Computed values

## bare β-Si3N4(0001), Si atom (in H6NSi3; bonded to 2 H and N, and to N of the surface; Si-N 1.72 Å, Si-surface N 1.69 Å) of reacted trisilylamine (split into H6NSi3 (on N and Si) and 3 × H (on Si)), coverage 0.67 per nm²
PBEsol ΔSCF on r2SCAN+rVV10 geometries results
remark: its lab check passed, but had no case like this; the surface is metastable, as it has a lower form; other products may be lower
core-level Si 2p3/2 binding energy (from the vacuum level of the adsorbate-free surface, calibrated to one measured line): 107.74 eV
core-level Si 2p3/2 binding-energy shift (relative to the substrate's own line): 1.01 eV

## adsorbate-free Si(100) with buckled Si-Si dimers in a p(2×2) arrangement, surface Si atom (bonded to 3 Si, and to Si of the adsorbate; 0.4 Å below the adsorbate-free surface's top heavy atom) beside reacted SiH2(NHtBu)2 (split into C8H21N2Si (on Si) and H (on Si)), coverage 0.42 per nm²
r2SCAN ΔSCF on r2SCAN+rVV10 geometries results
remark: its lab check passed, but had no case like this; other products may be lower
core-level Si 2p3/2 binding energy (from the vacuum level of the adsorbate-free surface, calibrated to one measured line): 104.36 eV
core-level Si 2p3/2 binding-energy shift (relative to the substrate's own line): 0.11 eV
initial-state part of the Si 2p3/2 shift (relative to the substrate's own line): 0.01 eV
final-state (screening) part of the Si 2p3/2 shift (relative to the substrate's own line): 0.10 eV